{"compound": "Pt5Al", "space_group": "C2/m", "method": "r2SCAN", "reflectance (450 nm) [%]": 62, "reflectance (550 nm) [%]": 66, "reflectance (633 nm) [%]": 68, "reflectance (650 nm) [%]": 69}
{"compound": "CuAu4Zn3", "space_group": "I4/mmm, #139", "method": "r2SCAN", "reflectance (450 nm) [%]": 54, "reflectance (550 nm) [%]": 69, "reflectance (633 nm) [%]": 87, "reflectance (650 nm) [%]": 89}
{"compound": "Y2ZrAs3", "space_group": "I4/mmm, #139", "method": "r2SCAN", "reflectance (450 nm) [%]": 39, "reflectance (550 nm) [%]": 36, "reflectance (633 nm) [%]": 33, "reflectance (650 nm) [%]": 33}
{"compound": "Au2Zn4Sn", "space_group": "P42/mnm, #136", "method": "r2SCAN", "reflectance (450 nm) [%]": 75, "reflectance (550 nm) [%]": 77, "reflectance (633 nm) [%]": 78, "reflectance (650 nm) [%]": 78}
{"compound": "LuPtGe", "space_group": "Pnma, #62", "method": "r2SCAN", "reflectance (450 nm) [%]": 41, "reflectance (550 nm) [%]": 44, "reflectance (633 nm) [%]": 42, "reflectance (650 nm) [%]": 42}
{"compound": "CaZnSi", "space_group": "Pnma, #62", "method": "r2SCAN", "reflectance (450 nm) [%]": 57, "reflectance (550 nm) [%]": 55, "reflectance (633 nm) [%]": 49, "reflectance (650 nm) [%]": 49}
{"compound": "Ca3NiCu2Al6", "space_group": "R-3m, #166", "method": "r2SCAN", "reflectance (450 nm) [%]": 54, "reflectance (550 nm) [%]": 58, "reflectance (633 nm) [%]": 65, "reflectance (650 nm) [%]": 66}
{"compound": "MgAu4ZnAl2", "space_group": "R-3m, #166", "method": "r2SCAN", "reflectance (450 nm) [%]": 82, "reflectance (550 nm) [%]": 77, "reflectance (633 nm) [%]": 76, "reflectance (650 nm) [%]": 76}
{"compound": "La2Ir3CuGe4", "space_group": "P-4m2, #115", "method": "r2SCAN", "reflectance (450 nm) [%]": 39, "reflectance (550 nm) [%]": 47, "reflectance (633 nm) [%]": 53, "reflectance (650 nm) [%]": 55}
{"compound": "Yb3SbIBr2", "space_group": "P4/mmm", "method": "r²SCAN+rVV10", "reflectance (450 nm) [%]": 20, "reflectance (550 nm) [%]": 22, "reflectance (633 nm) [%]": 21, "reflectance (650 nm) [%]": 20}
{"compound": "Y2Ga4Al3", "space_group": "Cmce, #64", "method": "r2SCAN", "reflectance (450 nm) [%]": 63, "reflectance (550 nm) [%]": 64, "reflectance (633 nm) [%]": 66, "reflectance (650 nm) [%]": 66}
{"compound": "Mg3CuAg2", "space_group": "P4/mmm, #123", "method": "r2SCAN", "reflectance (450 nm) [%]": 82, "reflectance (550 nm) [%]": 81, "reflectance (633 nm) [%]": 69, "reflectance (650 nm) [%]": 68}